Q: What does HSE06 give for an Al dopant on a Si site in quartz (SiO2) in P3221, no. 154 (charge 0, spin 1/2, about C1 symmetry, nucleus: O with 1 Si at 1.59 Å and 1 Al at 1.69 Å, 2.76 Å from the atom with the most spin) (remark: HSE06, which gave the structure, may spread the hole too far)?
A: The atomic p spin population ρ_p (PAW sphere) is 0.047 electrons.

Task: estimate the HSE06 result for a Mo interstitial in m-HfO2 (charge -1, spin 1/2, about C1 symmetry, nucleus: O with 3 Hf at 2.12 to 2.14 Å and 1 Mo at 2.14 Å, 2.14 Å from the atom with the most spin).
Answer: atomic p spin population ρ_p (PAW sphere) 0.015 electrons